stepped Mo(110) surface with a single Al adatom at a close-packed step
functional: transition-state theory on PBEsol with r²SCAN+rVV10's prefactor
remark: the same calculation in r2SCAN+rVV10 missed its lab check on barriers
rate per path of hopping on the terrace (25 °C): 33000 s⁻¹
rate per path of hopping on the terrace (100 °C): 1.4e+06 s⁻¹
rate per path of hopping on the terrace (250 °C): 1e+08 s⁻¹
rate per path of hopping on the terrace (400 °C): 1.1e+09 s⁻¹

a free-standing (100) film of 8 cation layers cut from monoclinic (P21/c) HfO2, bare
functional: r²SCAN+rVV10
remark: not checked against measurements
mean cation Bader charge in cation layer 1 (counted from the surface, mean of both faces): 2.57 e
mean cation Bader charge in cation layer 2 (counted from the surface, mean of both faces): 2.64 e
mean cation Bader charge in cation layer 3 (counted from the surface, mean of both faces): 2.65 e
mean cation Bader charge in cation layer 4 (counted from the surface, mean of both faces): 2.65 e

amorphous Ta2O5 with 4.7 OH/nm², reaction O-H* + Hf(NMe2)4 → O-Hf(NMe2)3* + HNMe2 (Hf(NMe2)4 = tetrakis(dimethylamido)hafnium) at a full inhibitor layer of trimethoxy(propyl)silane (bound by Si(nPr)(OMe)3 + H* → SiC5H13O2* + CH4O; 1.6 per nm²), cell footprint 1.27 nm², gas pressure set to 10 Pa
functional: transition-state theory on HSE06-D3(BJ)//r²SCAN+rVV10
remark: not checked against measurements; one patch of a glass that a learned potential made; other bonds change too; the slab has a lower form; with estimated vibrations
log10 of the rate constant of the reaction from the adsorbed state in s⁻¹ (250 °C): 11.5
log10 of the reverse rate constant in s⁻¹ (250 °C): 7.4
log10 of the reaction probability per collision (250 °C): -0.1

isolated neutral Nb–Lu atom pair, lowest-energy electronic solution found
functional: scalar-relativistic r²SCAN
highest occupied orbital energy (0.8 Å apart): -5.18 eV
highest occupied orbital energy (0.9 Å apart): -4.91 eV
highest occupied orbital energy (1 Å apart): -4.62 eV
highest occupied orbital energy (1.1 Å apart): -4.45 eV
highest occupied orbital energy (1.2 Å apart): -3.75 eV
highest occupied orbital energy (1.3 Å apart): -3.32 eV

gaseous SiCl(OMe)3, name: chlorotrimethoxysilane
functional: binary-encounter-Bethe (BEB) theory on Hartree-Fock orbitals with an ωB97M-V threshold
remark: not checked against measurements
electron-impact ionization rate coefficient (Maxwellian electrons, kT = 2 eV): 2.1e-16 m³/s
electron-impact ionization rate coefficient (Maxwellian electrons, kT = 3 eV): 2.1e-15 m³/s
electron-impact ionization rate coefficient (Maxwellian electrons, kT = 5 eV): 1.7e-14 m³/s
electron-impact ionization rate coefficient (Maxwellian electrons, kT = 10 eV): 1e-13 m³/s

the gas-phase dissociative electron attachment e⁻ + SnFI → SnF⁻ + I
functional: ωB97M-V//ωB97X-D3(BJ)
remark: not checked against measurements
thermochemical threshold energy at 0 K: 1.63 eV

Ir_i in amorphous Zr41Si11N48, initially placed in the largest voids and relaxed, averaged over sites
functional: r2SCAN
remark: a learned potential made the glass
Bader charge of Ir (at rest): -1.54 e
Bader volume of Ir (at rest): 25.6 Å³
magnetic moment of Ir (at rest): 0.0 μB
distance from Ir to its nearest atom (at rest): 2.19 Å

tetragonal (P42/nmc) ZrO2 co-doped with 6.25 at.% Sc and 6.25 at.% Nb (cation basis), zero stress, one Zr28Sc2Nb2O64 special quasirandom structure (SQS)
functional: r²SCAN+rVV10
effective coordination number of O: 3.2
mean bond length of O: 2.136 Å

Pca2₁ ZrO2 with 3.12% Sr on cation sites, compensated by vacancies on 1.56% of O sites, (111) film, εxx = εyy = 0%, single SQS cell (Zr31SrO63), lowest unconstrained switching pathway found, 32 f.u. switched
functional: r²SCAN+rVV10
remark: not checked against measurements
switching barrier: 31.8 meV per formula unit

NbCl5 adsorbate on a bare α-Al2O3(0001) slab, molecular adsorption, coverage 0.73 nm⁻²
functional: ωB97M-V//r²SCAN+rVV10
remark: not checked against measurements; at best metastable, as a reacted form is lower in r2SCAN+rVV10
adsorption energy (negative if bound): -3.13 eV

C at the coincidence interface of Mo(110) with Al-terminated α-Al2O3(0001), one solute atom per 0.77 nm², matched at 11:4 surface cells, rotated by 7.1°, Al2O3 strained by 2.4% and -3.9%
functional: r2SCAN
remark: this method missed its lab check; an idealized interface, with no sites tried inside the Al2O3; the cell's two interfaces act on each other across the thin layer
Rice-Wang change in the work of separation per solute atom (negative if embrittling) (solute on the Mo fracture surface): 0.21 eV
change in the work of separation per area (solute on the Mo fracture surface): 0.04 J/m²

a free-standing (101) film of 6 cation layers cut from rutile (P42/mnm) SnO2, with 1 × (O replaced by 2 F) on each face per 27 Å² cell
functional: r²SCAN+rVV10
remark: not checked against measurements
change from the bulk in the spacing between cation layers 1 and 2 (counted from the surface, mean of both faces): -0.9 %
change from the bulk in the spacing between cation layers 2 and 3 (counted from the surface, mean of both faces): 0.3 %
change from the bulk in the spacing between cation layers 3 and 4 (counted from the surface, mean of both faces): -0.1 %

gaseous AlH2(CH3CH(CH3)O), 10 Pa in 100 Pa of N2
functional: unimolecular rate theory on CCSD(T)//PBE0-D3(BJ)
remark: the same calculation in ωB97M-V missed its lab check on main-group rates
log10 of an upper bound on the total one-step unimolecular decomposition rate in s⁻¹ (100 °C): -8.7
log10 of an upper bound on the total one-step unimolecular decomposition rate in s⁻¹ (200 °C): -3.1
log10 of an upper bound on the total one-step unimolecular decomposition rate in s⁻¹ (300 °C): 0.4
log10 of an upper bound on the total one-step unimolecular decomposition rate in s⁻¹ (400 °C): 2.3
temperature at which an upper bound on the total one-step unimolecular decomposition rate reaches 0.01 s⁻¹: 225 °C

single Ru adatom on Cu(100) with 0.25 ML Ga substituted into the top layer
functional: RPBE
remark: not checked against measurements; the added element's arrangement is assumed
hopping diffusion barrier in the easiest direction: 0.869 eV
barrier for exchange with a surface atom: 0.415 eV

α-quartz SiO2(0001) with 9.7 geminal silanols per nm², ordered monolayer of the silanetriol C11H26O4Si (O-H* + R-Si(OH)3 → O-Si(OH)2R* + H2O, R = 11-hydroxyundecyl), 4.87 molecules per nm², 1 per cell
functional: rev-vdW-DF2
remark: this kind of calculation missed its lab check; such tilts were far too large; the silanes aren't cross-linked; includes a rearrangement of the surface
tilt of the tails from the surface normal: 37 degrees

reaction Ru(C2H5)Cp(CO)2* → Ru(CH3CH)Cp(CO)2* + H* on Ru(0001) precovered with 10.1 O per nm², in-plane cell area 1.59 nm²
functional: rev-vdW-DF2
remark: this method missed its lab check on clean surfaces' barriers; the barrier may be too high, as the path starts above the reactants' lowest state
activation barrier from the adsorbed reactant: 1.13 eV
energy of the transition state relative to the gas-phase reactant: 0.02 eV
energy of the transition state less that on the clean surface, both relative to the gas: 2.55 eV

gas-phase reaction SiH2I2 → SiHI2 + H
functional: a collision-limit estimate on ωB97M(2)//PBE0-D3(BJ)
remark: not checked against measurements
log10 of an upper bound on the high-pressure rate constant in s⁻¹ (200 °C): -23.3
log10 of an upper bound on the high-pressure rate constant in s⁻¹ (300 °C): -16.2
log10 of an upper bound on the high-pressure rate constant in s⁻¹ (400 °C): -11.2

the aqueous cleavage of the Si-N bond of SiF-NH at a corner of the cage Si4(NH)6, whose other corners bear H (a cluster model of silicon nitride) by HF with H3O⁺, 3 further explicit waters, etchant at 1 mol/L, its parts already together, associative path
functional: LC-ωPBE-D3(BJ)/SMD//B3LYP-D4
remark: this method missed its lab check; in ωB97M-V/SMD it lies below a neighboring minimum, so is no barrier from that side
Gibbs energy of the second transition state relative to the separated reactants (Si-N breaks, 25 °C): -87.5 kJ/mol

cubic Y2O3 (Ia-3), vacancy of O, net spin 0 μB at charge +2 and 1 μB at charge +1
functional: HSE06
remark: such barriers missed their lab check, and real ones can be far lower
classical capture barrier from the configuration-coordinate curves (electron capture at charge +2): 0.65 eV
Marcus capture barrier (electron capture at charge +2): 0.60 eV

single Mg atom on free-standing pristine h-BN monolayer
functional: rev-vdW-DF2 on r²SCAN+rVV10 geometries
remark: not checked against measurements
barrier to pass through the sheet from where it lands: 6.80 eV

RhB (P63/mmc), (0001) top surface, current along [11-20], single crystal with fully diffuse surfaces
functional: r²SCAN + a Boltzmann size-effect model
remark: not checked against measurements; its bulk resistivity comes from a calculation that missed its lab check
thin-film resistivity at 295 K (5 nm thick): 24.5 μΩ cm
thin-film resistivity at 295 K (10 nm thick): 17.5 μΩ cm
thin-film resistivity at 295 K (20 nm thick): 13.4 μΩ cm

NO adsorbed on Si-terminated C54-TiSi2(111)
functional: r²SCAN+rVV10//rev-vdW-DF2
remark: the same calculation in rev-vdW-DF2 missed its lab check
adsorption energy (negative if bound): -2.57 eV
formation energy (against NH3(g), H2O(g) and H2(g)): 1.89 eV

gaseous Pt(C2H4)(CO), name: carbonyl(ethylene)platinum
functional: ωB97M-V//ωB97X-D3(BJ)
remark: not checked against measurements
adiabatic ionization energy: 8.00 eV

gas-phase reaction SnMe3(O2CH) → SnMe3 + O2CH
functional: a collision-limit estimate on PBE0-D3(BJ)
remark: not checked against measurements
log10 of an upper bound on the high-pressure rate constant in s⁻¹ (200 °C): -24.2
log10 of an upper bound on the high-pressure rate constant in s⁻¹ (300 °C): -16.6
log10 of an upper bound on the high-pressure rate constant in s⁻¹ (400 °C): -11.3

reaction C2* → 2 C* on Mo/N-terminated β-Mo2N(001)
functional: RPBE//rev-vdW-DF2
remark: not checked against measurements
reaction energy (each species adsorbed separately): -1.42 eV

the gas-phase reaction cyclo[C(CH(CH3)2)CH2CH2C(CH3)CHCH] → cyclo[C(C(CH3)2)CH2CHC(CH3)CHCH] + H2
functional: ωB97M(2)//PBE0-D3(BJ)
remark: not checked against measurements
reaction enthalpy at 298 K: 113.1 kJ/mol

isolated Cu atom adsorbed on the basal plane of single-layer 1T-PtSe2
functional: r²SCAN+rVV10
remark: may depend on the cell and k-mesh
distance to the nearest Se atom (at the easiest hop's saddle): 2.29 Å
height above the clean surface's outermost atom (at the easiest hop's saddle): 1.35 Å
Bader charge (at the easiest hop's saddle): 0.37 e
magnitude of its Hirshfeld spin moment (at the easiest hop's saddle): 0.00 μB

disordered RuO2 layer on Ru(0001), with 3.8 OH per nm² (a model of ruthenium's native oxide), RuO4 adsorbed, A = 1.57 nm² per cell
functional: r²SCAN+rVV10
remark: not checked against measurements; a structure isn't fully relaxed; includes a rearrangement of the surface; its electronic state is in doubt; one patch of a glass that a learned potential made
molecular adsorption energy (negative if bound): -2.51 eV

Si42C10O64 model of amorphous silicon oxycarbide containing 9 at.% carbon and no hydrogen, reaction Si-O + HF → Si-F + H-O of one molecule with one Si-O bond, arithmetic mean across 3 typical bonds
functional: rev-vdW-DF2 on r²SCAN+rVV10 geometries
remark: the same calculation in r2SCAN+rVV10 missed its lab check on reaction energies; the glass is a bond-switching model; at some sites the attacked bond doesn't fully break
reaction energy (from the free gas and the empty glass, negative if favourable): 0.33 eV

the gas-phase dissociative ionization e⁻ + Si(CH2tBu)(OMe)3 → Si(OMe)3⁺ + CH2tBu + 2 e⁻
functional: PBE0-D3(BJ)//ωB97X-D3(BJ)
remark: not checked against measurements
thermochemical threshold energy at 0 K: 10.02 eV

otherwise H-covered 4H-SiC(000-1) with bilayer steps, reaction C2H4(g) → C2H4* (addition to dangling bonds; one C atom bonds to each site) at an atom of a step's edge and a top atom bonded to it (bare Si and bare C), 2.62 nm² cell
functional: r²SCAN+rVV10
length of the new C-Si bond in the product: 1.90 Å
length of the new C-C bond in the product: 1.57 Å

the gas-phase oxidative addition Co(CO)3 + HI → CoHI(CO)3
functional: transition-state theory with Eckart tunneling on PW6B95-D3(BJ)//ωB97X-D3(BJ)
remark: the same calculation in ωB97M-V missed its lab check on rates; overstated, as the saddle lies below the reactants; may be far slower at low pressure
log10 of the rate constant in cm³ molecule⁻¹ s⁻¹ (100 °C, high-pressure limit): -9.9
log10 of the rate constant in cm³ molecule⁻¹ s⁻¹ (200 °C, high-pressure limit): -10.3
log10 of the rate constant in cm³ molecule⁻¹ s⁻¹ (300 °C, high-pressure limit): -10.6
log10 of the rate constant in cm³ molecule⁻¹ s⁻¹ (400 °C, high-pressure limit): -10.9